Calculated properties

Task: estimate the DFT-r2SCAN result for thortveitite-type Mg<sub>2</sub>As<sub>2</sub>O<sub>7</sub> (space group C2/m, no. 12).
Answer: density-of-states mass of conduction electrons 0.42 m_0, effective density of states for electrons at T = 300 K 6.9e+18 per cm³, E<sub>CB2</sub> − E<sub>CB1</sub> 3.40 eV, m<sub>h</sub>* 2.3 m_0, effective hole mass for density of states calculations 3.2 m_0 and valence band effective density of states N<sub>v</sub> at 300 K 1.4e+20 per cm³

Q: What does DFT-r2SCAN give for YAgSnS3 (space group C2/m)?
A: The density-of-states mass of conduction electrons is 0.31 m_0, the effective density of states for electrons at T = 300 K is 4.3e+18 per cm³, the E<sub>CB2</sub> − E<sub>CB1</sub> is 0.63 eV, the m<sub>h</sub>* is 0.38 m_0, the effective hole mass for density of states calculations is 0.41 m_0 and the valence band effective density of states N<sub>v</sub> at 300 K is 6.5e+18 per cm³.

Task: estimate the DFT-r2SCAN result for CsNaPtF<sub>6</sub> (space group P312, no. 149).
Answer: density-of-states mass of conduction electrons 15 m_0, effective density of states for electrons at T = 300 K 1.5e+21 per cm³, E<sub>CB2</sub> − E<sub>CB1</sub> 0.00 eV, m<sub>h</sub>* 27 m_0, effective hole mass for density of states calculations 35 m_0 and valence band effective density of states N<sub>v</sub> at 300 K 5.1e+21 per cm³

Q: What does r2SCAN+rVV10 give for Rb4PrHo3Se8 (space group R-3m)?
A: The density-of-states mass of conduction electrons is 1.2 m_0, the effective density of states for electrons at T = 300 K is 3.3e+19 per cm³, the E<sub>CB2</sub> − E<sub>CB1</sub> is 0.00 eV, the m<sub>h</sub>* is 0.71 m_0, the effective hole mass for density of states calculations is 1.4 m_0 and the valence band effective density of states N<sub>v</sub> at 300 K is 4.2e+19 per cm³.